Computed values

Crystal & Space group & System & Theory & Remark & Result \\
\hline
MnBiS$_{2}$Cl & Pnma, No. 62 & neutral Bi on the Mn site, 40-atom supercell & PBEsol+DMFT & not the ground state & largest screened d-shell local moment in the paramagnetic phase 4.819 μ_B; max. d-shell μ$_{inst}$ 4.838 μ_B \\
CaSn$_{2}$Se$_{3}$ & C2/m, No. 12 & - & PBEsol+SOC & doubtful: it includes the strain energy of another functional's geometry & formation energy -0.94 eV atom⁻¹ \\
W$_{3}$CrB$_{4}$ (100) surface & Imm2, No. 44 & thickness t = 4.6 Å & DFT (r2SCAN) & - & net spin moment 0.22 μB per atom \\
In2Te & - & (100) film, about 9 Å thick, with Au for the outermost In & DFT-PBEsol & - & electronic density of states near the Fermi level (within about 0.2 eV) 0.548 states/eV per atom \\
kesterite copper zinc tin selenide & - & Ni atom occupying a Cu lattice site (site 1 of 2), substitution level 1/8 & DFT (r2SCAN) & - & total spin moment per cell 1.074 μ_B; largest single-site spin moment (m$_{max}$) 0.892 μ_B \\
Mg2NbPd3 & P4/mmm & (101) surface, 5.6 Å film & hybrid DFT (HSE06) & doubtful: it includes the strain energy of another functional's geometry & surface formation energy 1.60 J/m2 \\
YI3 & - & Hf substituting for Y in a sheet, 1 in 8 & HSEsol & - & calculated widest band gap in the vicinity of the Fermi level 2.687 eV; calculated electronic gap between occupied and empty levels 1.148 eV; total spin moment per cell 1 μ_B; largest single-site spin moment (m$_{max}$) 0.647 μ_B \\
YNi$_{2}$Cu$_{4}$ & - & (101) slab, ≈8-Å-thick layer, indices in the ordered crystal's lattice basis & HSE03 & - & WF 4.45 eV \\
MgMoN2 & P63/mmc & Zn substituting for Mo, 1 in 8 & DFT (r2SCAN) & doubtful: the moment doesn't fit the electron count, so bands are partly filled on this k-mesh & total spin moment per cell 1.142 μ_B; largest single-site spin moment (m$_{max}$) 0.222 μ_B \\
In$_{6}$Ga$_{2}$Te$_{3}$Se$_{5}$ & P3m1, No. 156 & - & rVV10 & - & unit cell dimension a 4.171 angstrom; lattice parameter c 33.67 angstrom \\
Cs2Sb & Pnma & neutral Cs vacancy (11-fold site), 48-atom cell & revPBE0 & doubtful: the result may have an error that comes from the set-up or the analysis & largest single-site spin moment (m$_{max}$) 0.205 μ_B \\
TiNbMo$_{14}$ & Cmmm, No. 65 & neutral Nb on the Mo site (site 3 of 6), 32-atom supercell & r2SCAN+SOC & - & electronic density of states near the Fermi level (within about 0.4 eV) 0.524 states/eV per atom \\
Zn2Al7 & P-31m & (10-10) surface, 12.7 Å film & r2SCAN+D3(BJ) & - & surface formation energy 1.25 J/m2 \\
MgScZn3 & Cmcm & - & hybrid DFT (HSE06) & - & calculated energy gap 0.00 eV \\
In$_{3}$TiGa$_{5}$Sb$_{9}$ & Cc, No. 9 & dopants far apart & r2SCAN+D3(BJ) & doubtful: it includes the strain energy of another functional's geometry & pair interaction energy (negative = attractive) 0.012 eV \\
Pt$_{5}$Ni & Pm, No. 6 & - & DFT-PBEsol & - & unit cell dimension a 2.713 angstrom; cell length b 4.564 angstrom; lattice parameter c 7.148 angstrom; density ρ 19.76 g/cm^3; mean nearest-neighbour distance 2.654 angstrom; avg. distance from Ni to its 12 NNs 2.706 angstrom \\
ScCuGa2 & Cmcm & - & r2SCAN+SOC & - & electronic density of states near the Fermi level (within about 0.4 eV) 0.371 states/eV per atom \\
RbCrSe$_{2}$ (11-20) surface & R-3m, No. 166 & thickness t = 5.7 Å & HISS & - & net spin moment 0.75 μB per atom \\
Sr$_{3}$Ni$_{4}$Sb$_{4}$ & I-42m, No. 121 & - & r2SCAN+rVV10 & - & electronic density of states near the Fermi level (within about 0.4 eV) 0.615 states/eV per atom \\
V$_{6}$Cr$_{5}$Al & C2/m, No. 12 & Ti atom occupying a vanadium lattice site (next to 1 Al, 7 Cr and 6 V), substitution level 1/12 & DFT (r2SCAN) & - & unit cell dimension a 7.163 angstrom; cell length b 12.51 angstrom; lattice parameter c 4.109 angstrom; ⟨d⟩ from the doped site to its 14 NNs 2.731 angstrom; per-atom volume change ΔV/V$_{0}$ 1.029 % \\
PtAg & P-3m1 & (0001) surface, 9.5 Å film & DFT (r2SCAN) & - & mean nearest-neighbour distance 2.784 angstrom; slab thickness d between the centres of the outermost atoms 7.118 angstrom; minimum interatomic distance 2.784 angstrom \\
TaPt$_{9}$Cu$_{2}$ & P4/mmm, No. 123 & neutral Ta on the Cu site, 24-atom supercell & DFT (r2SCAN) & - & electronic density of states near the Fermi level (within about 0.4 eV) 0.689 states/eV per atom \\
Ca$_{3}$YAl$_{8}$ & P3m1, No. 156 & Sn atom occupying an Al lattice site (site 3 of 4), substitution level 1/24 & DFT (LDA) & - & electronic density of states near the Fermi level (within about 0.4 eV) 0.529 states/eV per atom \\
TaMoS$_{3}$Se & Pmc2$_{1}$, No. 26 & 2D form, 1 ML & DFT (r2SCAN) & - & electronic density of states near the Fermi level (within about 0.2 eV) 0.369 states/eV per atom \\
Ta$_{4}$Au & Fmmm, No. 69 & - & EAM (force field) & doubtful: it relaxed to a cell whose proportions differ from the given one's by over 8%; without LO-TO splitting & highest optical phonon frequency at Γ 162 cm^-1 \\
MgZnW$_{2}$N$_{4}$ & Imm2, No. 44 & - & DFT (r2SCAN) & - & formation energy -0.77 eV atom⁻¹ \\
TiRu$_{4}$Ge$_{3}$ (100) surface & I4/mmm, No. 139 & thickness t = 6.4 Å & r2SCAN+SOC & - & WF 4.68 eV \\
CePdAl$_{3}$ (100) surface & I4mm, No. 107 & thickness t = 6.4 Å & hybrid DFT (HSE06) & - & WF 3.92 eV \\
vanadium metal & Im-3m, No. 229 & Ti at a substitutional site, 3.12% Ti doping & DFT-PBEsol & - & electronic density of states near the Fermi level (within about 0.4 eV) 1.611 states/eV per atom \\
Ba$_{5}$AgZn$_{4}$ (110) surface & P4/mmm, No. 123 & thickness t = 8.5 Å & HISS & - & WF 2.49 eV \\
PbNbO$_{3}$ & Pm-3m, No. 221 & - & MS0 & - & electronic density of states near the Fermi level (within about 0.4 eV) 0.365 states/eV per atom \\
barium fluorotitanate & R-3m, No. 166 & - & DFT (r2SCAN) & - & calculated minimum direct band gap 5.167 eV \\